{"compound": "orthorhombic Li₂MgMnSc₂O₆", "space_group": "No. 70", "method": "r2SCAN+U", "K_0 [GPa]": 140}
{"compound": "KTa2W2N5", "space_group": "P-6m2", "method": "r²SCAN", "K_0 [GPa]": 261}
{"compound": "rhombohedral HfZr₂WC₄", "space_group": "No. 166", "method": "r²SCAN", "K_0 [GPa]": 273}
{"compound": "rhombohedral ZnSbO₃Cl", "space_group": "No. 148", "method": "r2SCAN+rVV10", "K_0 [GPa]": 26}